[PBE] Cs₃NiCl₅ (I4/mcm): maximum spin magnetic moment on a single atom = 1.480 Bohr magnetons
[r2SCAN] Na2V6O13 (C2/m): maximum spin magnetic moment on a single atom = 1.320 Bohr magnetons
[PBE] NaCrMn₃O₈ (P1̄): maximum spin magnetic moment on a single atom = 2.908 Bohr magnetons
[rSCAN] FeSbO₄ (Cmmm): maximum spin magnetic moment on a single atom = 4.136 Bohr magnetons